Calculated properties

Crystal & Symmetry & System & Theory & Remark & Result & observed \\
\hline
MgCd$_{2}$HgTe$_{4}$ & - & (11-20)-cut slab, slab thickness of about 9 Å & DFT-PBEsol & - & a-axis lattice constant 7.948 Å; cell parameter along the b axis 15.17 Å; nearest-neighbor distance averaged over all atoms 2.758 Å; separation of the outermost nuclei along the surface normal 7.457 Å & - \\
cubic NbNi$_{5}$ & F-43m, cubic & Au atom occupying a Ni lattice site (16-fold site), with 20% gold & DFT-r2SCAN & - & density of states N(E) averaged over approximately E$_{F}$ ± 0.4 eV 0.719 states/eV per atom & - \\
orthorhombic CsHg$_{2}$InSe$_{4}$(100) slab & I222, orthorhombic & t$_{film}$ = 13.7 Å & SOGGA & - & CBM depth below vacuum 3.52 eV & - \\
rhombohedral La$_{2}$O$_{3}$ & R-3, rhombohedral & Y atom occupying a La lattice site (site 2 of 3), site fraction 1/12 & HSE12s & - & theoretical largest energy gap near the Fermi level 5.193 eV; theoretical energy gap between occupied and unoccupied states 5.193 eV & undoped La2O3 (hexagonal, P-3m1): band gap = 5.8 eV \\
monoclinic BaCuCoF$_{6}$ & C2, monoclinic & - & r2SCAN+rVV10 & - & max. atomic spin moment m$_{s}$ 2.711 Bohr magnetons & - \\
HfZrTa2Ge2 & I4mm & neutral Zr-on-Ta antisite, 30-atom cell, from the pure elements & DFT-HSE06 & doubtful: it includes the strain energy of another functional's geometry & ΔE$_{f}$ 0.25 eV & - \\
tetragonal TlAlPo$_{2}$ & I4/mcm, tetragonal & - & DFT-PBEsol & - & G$_{Hill}$ 15.36 GPa; VRH Young's modulus 38.93 GPa; single-crystal elastic constant C11 38.25 GPa; single-crystal elastic constant C12 19.60 GPa; single-crystal elastic constant C13 19.46 GPa; single-crystal elastic constant C33 63.63 GPa & - \\
Pd3CuGa2 & Ibam & (010) surface, 13.1 Å film & DFT-HSE06 & - & theoretical band-gap energy 0.00 eV & - \\
roquesite (CuInS$_{2}$) & - & Fe atom occupying an In lattice site, site fraction 1/8 & DFT-r2SCAN & - & M$_{tot}$ per cell 5 Bohr magnetons; max. atomic spin moment m$_{s}$ 3.617 Bohr magnetons & - \\
monoclinic Al$_{5}$AsP$_{3}$Sb & Cm, monoclinic & - & DFT-r2SCAN & - & longitudinal sound speed in the polycrystalline material 6.700 km s⁻¹; polycrystalline shear wave velocity 3.835 km s⁻¹; Debye characteristic temperature from elastic data 449.2 K & - \\
tetragonal NiCo$_{2}$Se$_{4}$ & I4$_{1}$/amd, tetragonal & - & DFT (LDA) & - & density of states N(E) averaged over approximately E$_{F}$ ± 0.4 eV 0.569 states/eV per atom & - \\
rhombohedral La$_{2}$SbSe(11-20) slab & R-3m, rhombohedral & t$_{film}$ = 4.4 Å & HSEsol & doubtful: it includes the strain energy of another functional's geometry & surface formation energy 0.92 J/m2 & - \\